Calculated properties

L21 ZnNi2Ge, at 6 GPa by DFT-r2SCAN => electronic DOS in a window of about ±0.2 eV centered on the Fermi energy 0.423 states/eV per atom, Fermi-surface average of v_F 7.097 10⁵ m/s
WCrN2 (P-6m2), (0001)-plane biaxial strain: -1.5%, cell clamped out of plane by DFT (LDA) => electronic DOS in a window of about ±0.2 eV centered on the Fermi energy 0.749 states/eV per atom, Fermi-surface average of v_F 3.629 10⁵ m/s, maximum site-projected spin moment 0.000 Bohr magnetons
CoAl (P213), +1% uniaxial strain along [001] by DFT-PBE => electronic DOS in a window of about ±0.2 eV centered on the Fermi energy 0.758 states/eV per atom, strain energy E_s 0.931 meV atom⁻¹, σ (uniaxial, tension positive) 2.431 GPa
ordered Sn0.5Ge0.25Si0.25 (Pmm2), -0.5% (001) biaxial strain by DFT-PBEsol => electronic DOS in a window of about ±0.2 eV centered on the Fermi energy 0.056 states/eV per atom
NdLaH6 (R-3m), [11-20] axis strained uniaxially by -1% by DFT-PBE (remark: doubtful) => electronic DOS in a window of about ±0.2 eV centered on the Fermi energy 0.173 states/eV per atom, near-E_F spin polarization 85.87 %
TlWK2F6 (Fm-3m) by DFT-PBEsol => electronic DOS in a window of about ±0.2 eV centered on the Fermi energy 1.545 states/eV per atom
CuO (P4_2/mmc), [001] axis strained uniaxially by -1.2% by DFT (LDA) => electronic DOS in a window of about ±0.2 eV centered on the Fermi energy 0.522 states/eV per atom, Fermi-surface average of v_F 3.181 10⁵ m/s, strain energy E_s 1.212 meV atom⁻¹, σ (uniaxial, tension positive) -2.989 GPa
ReTaS4 (P-6m2), at 6 GPa by r2SCAN+rVV10 => electronic DOS in a window of about ±0.2 eV centered on the Fermi energy 0.688 states/eV per atom